With r2SCAN+rVV10, we obtain for an unsupported 10-cation-layer Hf<sub>0.5</sub>Zr<sub>0.5</sub>O<sub>2</sub> (011) slab cleaved from the monoclinic P21/c phase (Hf and Zr in alternate planes, bare) (remark: not checked against measurements) a d_1,2 (cation layers numbered from the surface, mean of both surfaces) of 1.270 Å, a d_2,3 (cation layers numbered from the surface, mean of both surfaces) of 2.272 Å, a d_3,4 (cation layers numbered from the surface, mean of both surfaces) of 1.493 Å, a d_4,5 (cation layers numbered from the surface, mean of both surfaces) of 2.165 Å and a d_5,6 (cation layers numbered from the surface, mean of both surfaces) of 1.520 Å.
With r2SCAN+rVV10, we obtain for a slab model of the orthorhombic Pca21 ZrO<sub>2</sub> (110) surface (free-standing, 8 cation layers) (polar axis c, at +1.5% biaxial strain, bare) (remark: not checked against measurements) a d_1,2 (cation layers numbered from the surface, mean of both surfaces) of 1.276 Å, a d_2,3 (cation layers numbered from the surface, mean of both surfaces) of 2.224 Å, a d_3,4 (cation layers numbered from the surface, mean of both surfaces) of 1.466 Å and a d_4,5 (cation layers numbered from the surface, mean of both surfaces) of 2.127 Å.
Calculations on a free-standing brookite TiO<sub>2</sub>(100) slab with 6 cation layers (indexed on a 9.2 × 5.4 × 5.1 Å cell, with 4 H2O taken up on each face per 28 Å² cell) with r2SCAN+rVV10 (remark: not checked against measurements) yield a d_1,2 (cation layers numbered from the surface, mean of both surfaces) of 2.326 Å, a d_2,3 (cation layers numbered from the surface, mean of both surfaces) of 2.216 Å and a d_3,4 (cation layers numbered from the surface, mean of both surfaces) of 2.353 Å.
With r2SCAN+rVV10, we obtain for an unsupported 5-cation-layer HfO<sub>2</sub> (111) slab cleaved from the monoclinic P21/c phase (with 5 H2O taken up on each face per 49 Å² cell) (remark: not checked against measurements) a d_1,2 (cation layers numbered from the surface, mean of both surfaces) of 2.813 Å and a d_2,3 (cation layers numbered from the surface, mean of both surfaces) of 2.814 Å.
With r2SCAN+rVV10, we obtain for the 6-cation-layer free-standing (10-10) slab of hexagonal wurtzite AlN (P63mc) (2×1 cell, with 3 HF taken up on each face per 31 Å² cell) (remark: not checked against measurements) a d_1,2 (cation layers numbered from the surface, mean of both surfaces) of 2.687 Å, a d_2,3 (cation layers numbered from the surface, mean of both surfaces) of 2.687 Å and a d_3,4 (cation layers numbered from the surface, mean of both surfaces) of 2.687 Å.
With r2SCAN+rVV10, we obtain for a free-standing (11-20) film of 10 cation layers cut from wurtzite (P63mc) GaN (with 3 HF taken up on each face per 29 Å² cell) (remark: not checked against measurements; some molecules are loosely bound and turn easily; sensitive to the arrangement of H) a distance between cation planes 1 and 2, counting from the side with the higher vacuum potential of 1.610 Å, a distance between cation planes 2 and 3, counting from the side with the higher vacuum potential of 1.588 Å, a distance between cation planes 3 and 4, counting from the side with the higher vacuum potential of 1.591 Å, a distance between cation planes 4 and 5, counting from the side with the higher vacuum potential of 1.586 Å, a distance between cation planes 5 and 6, counting from the side with the higher vacuum potential of 1.602 Å and a distance between cation planes 6 and 7, counting from the side with the higher vacuum potential of 1.567 Å.
Calculations on the 3-cation-layer α-Ga<sub>2</sub>O<sub>3</sub>(11-20) slab (corundum, R-3c) in vacuum (indexed on a 5.0 × 5.0 × 13.4 Å cell, bare) with r2SCAN+rVV10 (remark: not checked against measurements; it may have no barrier to the lower form; only metastable) yield a d_1,2 (cation layers numbered from the surface, mean of both surfaces) of 2.489 Å.